First-principles data

r²SCAN gives S→Rh substitution (S in place of Rh) at the Σ3 (111)[1-10] symmetric tilt GB in CsCl-structure RhAl (one segregated atom for every 0.61 nm² of boundary) (remark: not checked against measurements; the solute relaxes over 1 Å off that site) a ΔE_seg for the lowest-energy segregation site, bulk RhAl substitutional reference (negative = attractive) of -1.87 eV.